HSE06 run on Mg4Mn4SnSi2Ge in No. 107 finished: density of states within about 0.4 eV of the Fermi level = 0.267 states/eV per atom, spin polarisation near the Fermi level = -13.79 %, largest spin moment on one atom = 4.230 μB, energy of mixing from Mg4Mn4Si3Ge and Mg4Mn4Sn3Ge in the I4mm structure = 12.58 meV/atom
r²SCAN run on NaCaBi in No. 216 finished: mean electron mass = 0.15 m_e
LDA run on GaAl3SbAs3 in No. 160, under uniaxial strain of -3.6% in the [1-100] direction finished: energy relative to the unstrained cell = 10.45 meV/atom, uniaxial stress, positive in tension = -3.862 GPa
PBEsol run on LaInSe2 in R-3m finished: long-wavelength refractive index (mean over directions) = 3.043
HSE06 run on Cu2Ga2Sn in No. 164 finished: volume = 17.7 Å³/atom
HSE06 run on Ni2AuCu in Cmmm finished: net moment = 0.47 μB/atom
MS2 run on MoHfFeAl in P4mm finished: density of states within about 0.2 eV of the Fermi level = 0.810 states/eV per atom, mean Fermi velocity = 2.738 10⁵ m/s, spin polarisation near the Fermi level = 18.00 %, largest spin moment on one atom = 1.471 μB
r2SCAN+SOC run on Mg2LaCu2 in No. 139 finished: volume = 21.1 Å³/atom
PET-OMAD-S (machine-learned potential) run on Cd3S2Te in No. 186 finished: energy of formation = -0.51 eV/atom
r²SCAN run on Y3SiC in No. 221 (remark: without LO-TO splitting) finished: top optical phonon = 447 cm-1
LDA run on Ba2SrAs2 in No. 164 (remark: doubtful: the gap is so narrow that the bands may be inverted) finished: hole mass (harmonic mean over directions) = 0.260 m_e
PBEsol run on In2Al2AsP3 in No. 160 finished: volume = 23.4 Å³/atom
HSE06 run on Hf3TiO8 in No. 121 finished: density = 9.053 g/cm³, mean distance to the nearest neighbour = 1.970 Å, lattice constant a = 5.010 Å, lattice constant c = 10.40 Å, mean distance from the Ti site to its 4 nearest neighbours = 1.842 Å
PBEsol run on LiZrRuAs in No. 216 finished: energy of formation = -0.63 eV/atom
HSE06 run on LuOF in No. 62, in the unit cell of ScOF finished: calculated band gap = 7.74 eV
HSE06 run on Mo2Ru3Ni in No. 156 (remark: without LO-TO splitting) finished: top optical phonon = 244 cm-1
LAK run on WMo2AlC2 in No. 194 (remark: doubtful: it includes the strain energy of another functional's geometry) finished: energy of formation = 0.03 eV/atom
HSE06 run on Ba2SnO4 in Pbam finished: lowest optical phonon at the zone centre (negative if imaginary) = 67.59 cm⁻¹
DD-r2SCANH run on cinnabar (HgS) in P3221 finished: calculated smallest direct gap = 2.390 eV; vs lab value: band gap = 2.1 eV (cinnabar (alpha), direct)
r²SCAN run on Ga2AlPAs2 in No. 8 finished: bulk modulus = 79 GPa
HSE06 run on La2Ni2GeSi in No. 187 (remark: without LO-TO splitting) finished: top optical phonon = 291 cm-1
r²SCAN run on In7PAs6 in No. 160, under uniaxial strain of +1% in the [11-20] direction finished: lowest optical phonon at the zone centre (negative if imaginary) = 25.86 cm⁻¹
HSE06+D3(BJ) run on Ga2Se2S in Cm, -4.5% biaxial strain in the (100) plane, other dimensions held finished: calculated band gap = 1.62 eV
Stillinger-Weber (force field) run on HgZn3S2Se2 in No. 6 finished: volume = 22.6 Å³/atom
MEAM (force field) run on Ti in No. 191, +1.5% axial strain along [0001] at fixed cross-section finished: lowest optical phonon at the zone centre (negative if imaginary) = 77.93 cm⁻¹
HSE06 run on RbGeSbBr6 in No. 149, +2% axial strain along [0001] at fixed cross-section finished: calculated smallest direct gap = 3.452 eV
HSE06 run on GeZr3O8 in No. 121 finished: calculated smallest direct gap = 5.924 eV
TM run on Cd4SnSe3Te2 in R3m finished: density of states within about 0.2 eV of the Fermi level = 0.181 states/eV per atom
MACE-MPA-0 (machine-learned potential) run on NbTaCr in No. 74 finished: bulk modulus = 202 GPa
LDA run on MgLa2Al in No. 225 finished: density of states within about 0.2 eV of the Fermi level = 0.809 states/eV per atom, mean Fermi velocity = 3.098 10⁵ m/s, shear modulus (Hill average) = 27.23 GPa, Young's modulus (Hill average) = 68.51 GPa, elastic constant C11 = 63.94 GPa, elastic constant C12 = 38.73 GPa
r²SCAN run on Cd2AsI in No. 122 finished: calculated smallest direct gap = 1.124 eV
PBEsol run on CsRb3Cl8 in No. 8 (remark: without LO-TO splitting) finished: top optical phonon = 332 cm-1